| Crystal | Symmetry | Functional | Remark | E_mix (ref. Cd4ZnTe5 and Hg4ZnTe5, both Cm) [meV/atom] |
|---|---|---|---|---|
| CdHg7Zn2Te10 | P1 | LDA | doubtful: it includes the strain energy of another functional's geometry | 1.167 |